First-principles data

Task: estimate the r²SCAN result for tetragonal Nb<sub>14</sub>AlSn in #123.
Answer: atomic volume 18.1 Å³ per atom